r2SCAN with a full core hole gives an O atom (neighbours Ga at 1.86 Å (which has 5 O), Zn at 1.95 Å (4 O), Zn at 1.97 Å (4 O), Zn at 2.05 Å (4 O)) in amorphous Ga-Zn mixed oxide with a molar Ga-to-Zn ratio of 1:2 (defect-free, quenched sample 6, 1 eV broadening, energy scale calibrated to ZnO's measured peak) (remark: not checked against measurements; a learned potential made the glass) an O K-edge XAS peak cross-section (1st of 2 peaks) of 1.80 Mb and an oxygen K-edge photoabsorption cross section at peak 2 of 2 of 0.57 Mb.
optB88-vdW//rev-vdW-DF2 gives adsorbed CH3OH → adsorbed CH2OH + adsorbed H on Ir(111) bearing 2.5 Me-amd ligands per nm² (1.61 nm² cell, Me-amd: N,N'-dimethylacetamidinate) (remark: the same calculation in rev-vdW-DF2 missed its lab check on clean surfaces' barriers; it binds differently on the clean surface; the clean surface's cell may differ in width) a change in transition-state energy from the clean surface, with both energies relative to the gas of 0.06 eV.
LAK on r2SCAN geometries predicts that an In atom (bonded to 5 O at 2.11 to 2.23 Å) in In-Ga-Zn oxide (amorphous, 10:1:1 metal atomic ratio) (defect-free, quenched sample 7) (remark: such values missed their lab check, which had only other elements; a learned potential made the glass) has a C_Q(¹¹⁵In) of 319 MHz.
RPBE ΔSCF on r2SCAN+rVV10 geometries gives a surface Ta atom (bonded to 5 N, and to Cl of the adsorbate; 0.6 Å below the adsorbate-free surface's top heavy atom; one of 5 alike) beside intact adsorbed Si2Cl6 on distorted form of the adsorbate-free c-TaN(100) surface (coverage 0.65 per nm²) (remark: its lab check passed, but had no case like this; the thin slab distorts; the surface is metastable, as it has a lower form; partly dissociated, with a bond stretched by over 18%; the slab is probably too thin, so it may be 0.4 eV off; its calibration, in a metal, may not carry over) a Ta 4f7/2 binding energy (referenced to the Fermi level, calibrated to one measured line) of 23.84 eV.
r2SCAN + T-matrix gives Ta on C's site in 3C-SiC in F-43m (charge +1, Ta relaxed off the site) (remark: not checked against measurements; the defect's scattering is probably a little low; a charged defect's resonance can depend on the cell's size) a lowest frequency of resonant phonon scattering, identified from phase shifts, sharp or broad of 3.6 THz.
harmonic transition-state theory on rev-vdW-DF2 predicts that AlH3Cl(ads) → AlH2Cl(ads) + H(ads) on the Mo(110) surface (remark: this method missed its lab check on barriers; a bond is so stretched that an adsorbate may be little more than its pieces; the path may not begin at the reactant's pose; no saddle was found on the path) has a 200 °C forward rate constant, log10(k/s⁻¹) of 11.9, a 300 °C forward rate constant, log10(k/s⁻¹) of 12.1 and a 400 °C forward rate constant, log10(k/s⁻¹) of 12.2.
harmonic transition-state theory on r2SCAN+rVV10//rev-vdW-DF2 predicts that the reaction Ru(Me-amd)* → Ru(CH3NC(CH3)NCH2)* + H* on Al/Ru-terminated RuAl(110) (Me-amd: N,N'-dimethylacetamidinate) (remark: the same calculation in rev-vdW-DF2 missed its lab check on barriers; the slab's lower magnetic state isn't used) has a 200 °C forward rate constant, log10(k/s⁻¹) of 7.3, a 300 °C forward rate constant, log10(k/s⁻¹) of 7.8, a 400 °C forward rate constant, log10(k/s⁻¹) of 8.2 and a log10 of the backward rate constant in site⁻¹ s⁻¹ at 300 °C and unit coverages of 2.9.
r2SCAN on r2SCAN+rVV10 geometries gives an N atom (in C6H14N; bonded to 2 C, and to Ti of the surface) of the adsorbed product of the step SiH3(NiPr2) → SiH3* + NiPr2* on bare TiN(100) (coverage 0.86 per nm²) (remark: the product may have lower forms) a net Bader charge of the nitrogen atom in the ground state of -1.19 e, a N Bader charge (core-hole state, incl. hole charge) of -1.17 e and an increase in the adsorbate's Bader electron population with the core hole (an overestimate of the charge transfer) of 0.56.
PBE0-D3(BJ)//ωB97X-D3(BJ) predicts that a gas-phase ligand-exchange intermediate (reactants Zr(CH3)F3 + Al(CH3)3, products Zr(CH3)2F2 + Al(CH3)2F) (singlet, with both the old and the new bonds, off the path) (remark: not checked against measurements) has an enthalpy relative to the separated reactants at 298 K of -76.5 kJ/mol.
PBEsol ΔSCF on r2SCAN+rVV10 geometries predicts that a C atom (bonded to 2 F, and to O and Hf of the surface) of intact adsorbed CF2 on hydroxylated monoclinic HfO2(-111), with 2.3 terminal OH and 2.3 bridging OH per nm² (coverage 0.76 per nm²) (remark: its lab check passed, but had no case like this; at best metastable, as a reacted form is lower; a bond of the surface opens) has a BE(C 1s) relative to E_vac of the surface prior to adsorption (single-line experimental calibration) of 293.74 eV.
r2SCAN with half a core hole predicts that an O atom (neighbours In at 2.05 Å (which has 5 O), In at 2.10 Å (5 O), In at 2.15 Å (5 O)) in InGaZnO4 (amorphous) (defect-free, quenched sample 4, 1 eV broadening, energy scale calibrated to ZnO's measured peak) (remark: not checked against measurements; a learned potential made the glass) has an O K-edge XAS peak cross-section (1st of 5 peaks) of 1.10 Mb, an oxygen K-edge photoabsorption cross section at peak 2 of 5 of 0.88 Mb, an O K-edge NEXAFS cross section at the 3rd of 5 maxima of 0.80 Mb, an O K-edge XAS peak cross-section (peak 4 of 5) of 0.71 Mb and an O K-edge XAS peak cross-section (peak 5 of 5) of 0.51 Mb.
r²SCAN gives Be on In's site next to Sn on In's site in zinc-blende InP in F-43m (charge 0, Cs symmetry, local vibrational mode: the 4th highest of 6, in a phonon gap) (remark: its lab check passed, but had no case like this) a harmonic frequency ω of 248 1/cm.